Computed values

DFT-r2SCAN gives TiCo3Ga2 (space group P-3m1) a maximum spin moment within an atomic sphere of 1.11 Bohr magnetons.

DFT-r2SCAN gives Sr2YVO6 (space group No. 12) a V_zz(Sr) of -3.64 ×10²¹ V/m², an electric field gradient asymmetry η at the strontium nucleus of 0.62, a magnitude of C_Q(Sr) of 26.9 MHz, a position of the highest-frequency peak in the strontium NQR spectrum of 4.34 MHz, a V_zz(Y) of -2.28 ×10²¹ V/m² and an electric field gradient asymmetry η at the yttrium nucleus of 0.53.

DFT-r2SCAN gives PuPO4 (space group No. 14) a C44 of 54.0 GPa, a C55 of 52.0 GPa, a C66 of 46.3 GPa, a C15 of 0.1 GPa, a C25 of -19.6 GPa and a C35 of -18.7 GPa.

DFT-r2SCAN gives Y2IrAl3 (space group P63/mmc) a formation energy per atom of -0.83 eV atom⁻¹.